DFT results

gaseous AlCl2 by ωB97X-D3(BJ) -> dipole moment 1.52 D
slab model of the orthorhombic Pca21 HfO$_{2}$ (101) surface (free-standing, 12 cation layers), polar axis along c, 1×2 supercell, 1 O²⁻ transferred from the negative to the positive surface per 73 Å² by r2SCAN+rVV10 (remark: not checked against measurements) -> mean bond length in cation layer 1 (counted from the polarization's positive face) 2.038 Å, mean bond length in cation layer 2 (counted from the polarization's positive face) 2.116 Å, mean bond length in cation layer 3 (counted from the polarization's positive face) 2.130 Å, mean bond length in cation layer 4 (counted from the polarization's positive face) 2.131 Å, mean bond length in cation layer 5 (counted from the polarization's positive face) 2.131 Å, mean bond length in cation layer 6 (counted from the polarization's positive face) 2.131 Å
CaF2-type NiSi$_{2}$, Cu on the Ni site (CuNi) by PBEsol (remark: not checked against measurements) -> relaxation volume 4.9 Å³, slope of the formation energy with tensile biaxial strain in the (001) plane -28 meV/%, slope of the formation energy with tensile strain under uniaxial stress along [100] -8 meV/%
cubic AlRu (space group Pm-3m, #221), W in solid solution, chemical-potential range limited by precipitation of the pure elements or by vacancies forming spontaneously, without other compounds as competing phases by r²SCAN (remark: this method missed its lab check; this route is in doubt) -> equilibrium activation energy of diffusion by Ru vacancies, from its most stable site (Ru-rich) 6.11 eV, equilibrium activation energy of diffusion by Al vacancies, from its most stable site (Ru-rich) 7.15 eV, equilibrium activation energy of diffusion by Ru vacancies, from its most stable site (Al-rich) 2.13 eV, equilibrium activation energy of diffusion by Al vacancies, from its most stable site (Al-rich) 8.85 eV
clean Ir(111), B atom (in BH; bonded to H, and to 3 Ir of the surface) of reacted BH3 (split into BH (on Ir) and 2 × H (on Ir)), adsorption density 0.98 nm⁻² by PBEsol ΔSCF on r2SCAN+rVV10 geometries (remark: its lab check passed, but had no case like this; other products may be lower) -> core-level B 1s binding energy (from the Fermi level, calibrated to one measured line) 188.75 eV
the fcc Cu(111) / 7.5 C atoms per nm² / fcc Cu(111) junction, listed from the bottom up, close-packed rows parallel, the two leads twinned by PBEsol + Landauer transport (remark: the same calculation in r2SCAN missed its lab check on sharp joins of pure metals; an idealized interface; a lower structure may exist) -> specific resistance 0.557 fΩ m², mean electron reflection probability 38.3 %, Landauer conductance per area 0.6878 ×10¹⁵ S/m²
β-Si$_{3}$N$_{4}$ (0001) surface with NH$_{2}$ and NH densities of 6.0 and 6.0 nm⁻², respectively, reaction N-H* + HfCp(NMe2)3 → N-Hf(C5H5)(NMe2)2* + HNMe2 (first ligand exchange), surface supercell of 1.50 nm² by rev-vdW-DF2//r2SCAN+rVV10 (remark: not checked against measurements; includes a rearrangement after desorption) -> desorption energy of the gaseous product -0.56 eV
hydroxylated α-Al2O3(0001), with 15.3 bridging OH per nm², reaction O-H* + O-GaEt2* → (O)2GaEt* + C2H6 (later ligand exchange; following O-H* + GaEt3 → O-GaEt2* + C2H6; the grafted Ga is bonded to one O and one OH of the surface), 1.37 nm² cell by RPBE//r2SCAN+rVV10 (remark: r2SCAN+rVV10 missed its lab check on barriers) -> activation barrier 1.02 eV, reverse barrier (from the adsorbed products) 1.89 eV
low-density a-InGaZnO$_{4}$ model with ρ = 5.53 g·cm⁻³, Ga atom (bonded to 4 O; to 5 O without the defect; 3.11 Å from the defect) at interstitial H (charge -1; as a hydroxyl; nearest metals Ga at 2.4 Å, Zn at 2.5 Å, Zn at 2.5 Å, Zn at 2.9 Å and Ga at 3.1 Å) by r²SCAN (remark: not checked against measurements; a learned potential made the glass; it may ionize in a larger cell; metals trap two of the electrons, and in HSE06 such forms are almost never as stable as charge +1; includes a lasting rearrangement of the glass; without the cell's charged background, about 0.2 eV higher per unit of positive charge; with the core hole its sign may differ) -> initial-state Ga 1s binding-energy shift (relative to its element's mean in the defect-free film) 0.04 eV, initial-state Ga 1s binding-energy shift (relative to the same atom without the defect) 0.01 eV
aqueous oxidation of the Si-H bond of Si(OSiH3)(SiH3)(OH)-H (a cluster model of silicon with oxygen) by H2O2, pathway other than the lowest located, oxidation via two or more elementary steps, 3 additional waters treated explicitly, 1 molar etchant by DLPNO-CCSD(T)/CBS//B3LYP-D4 plus ωB97M-V/SMD solvation (remark: this method missed its lab check) -> Gibbs energy barrier at 25 °C (largest rise from the reactants or any minimum reached first) 123.8 kJ/mol
hydrogenated amorphous silicon carbide (SiC:H) with 42% H (modelled as Si40C44H60), reaction Si-C + NH3 → Si-NH2 + H-C of one molecule with one Si-C bond, at one 1.91 Å bond picked for a low transition state and for a low product, with the attacked Si bonded to 1 H and 3 C, and the leaving C to 1 H and 3 Si at angles of 101°, 103° and 131° to the bond by PBE0-D3(BJ) on r2SCAN+rVV10 geometries (remark: the glass is a bond-switching model) -> calculated gap of the cell at Γ (before the molecule comes) 4.47 eV, calculated gap of the cell at Γ (with the molecule beside it, before it reacts) 4.47 eV, calculated gap of the cell at Γ (at the transition state) 4.16 eV, calculated gap of the cell at Γ (in the product) 4.47 eV
SiH$_{3}$Cl(ads) on clean W(110), coverage 0.88 per nm², reacted: split into SiH3 (on W) and Cl (on W), 1 Si-Cl bond opened by r2SCAN+rVV10 (remark: this method missed its lab check; other products may be lower) -> reactive adsorption energy from the gas (negative if exothermic) -3.88 eV
an isolated pair of neutral Hf and Re atoms, lowest electronic state found, head-on collision, by centre-of-mass energy by scalar-relativistic LDA (remark: not checked against measurements; lacks spin-orbit coupling, which matters here) -> distance of closest approach (at 1 eV) 1.674 Å, distance of closest approach (at 3 eV) 1.631 Å, distance of closest approach (at 10 eV) 1.530 Å, distance of closest approach (at 30 eV) 1.384 Å, distance of closest approach (at 100 eV) 1.176 Å
amorphous SiO$_{2}$ with a methylated surface, used as a model of SiOCH, having 2.8 Si-CH$_{3}$ and 1.4 OH per square nanometer, reaction O-H* + PH2(tBu) → O-PH(tBu)* + H2 (PH2(tBu) = (tert-butyl)phosphine), A = 1.45 nm², P = 10 Pa by transition-state theory on r2SCAN+rVV10 (remark: this method missed its lab check on sticking probabilities; one patch of a glass that a learned potential made; the slab may have a lower form; with estimated vibrations) -> Arrhenius activation energy of the reaction from the adsorbed state (250 °C) 2.81 eV, log10 of the prefactor of the reaction from the adsorbed state in s⁻¹ (250 °C) 11.2, log10 of the rate constant of the reaction from the adsorbed state in s⁻¹ (250 °C) -15.9, log10 of the reverse rate constant in s⁻¹ (250 °C) -10.2, log10 of the reaction probability per collision (250 °C) -27.3
the aqueous cleavage of the Ge-Cl bond of Ge(OH)3-Cl by OH⁻, 3 further explicit waters, etchant at 1 mol/L, associative path by DLPNO-CCSD(T)/CBS//B3LYP-D4 plus ωB97M-V/SMD solvation (remark: this method missed its lab check) -> Gibbs energy of the reactant complex relative to the separated reactants (25 °C) -28.0 kJ/mol, Gibbs energy of the first intermediate relative to the separated reactants (adduct, 25 °C) 10.3 kJ/mol, Gibbs energy of the second intermediate relative to the separated reactants (adduct, 25 °C) 23.6 kJ/mol, Gibbs energy of the product complex relative to the separated reactants (25 °C) -83.4 kJ/mol
BaIr2B2 (space group I4/mmm), r2SCAN structure by r2SCAN + spin-orbit coupling + Boltzmann transport with a constant relaxation time (remark: the same calculation in r2SCAN missed its lab check on Hall coefficients for a constant mean free path) -> ordinary weak-field Hall coefficient at 295 K (negative if electron-like) (field along a) -10.6 ×10⁻¹⁰ m³/C, ordinary weak-field Hall coefficient at 295 K (negative if electron-like) (field along c) 9.62 ×10⁻¹⁰ m³/C, ordinary weak-field Hall coefficient at 295 K (negative if electron-like) (averaged over directions) -3.86 ×10⁻¹⁰ m³/C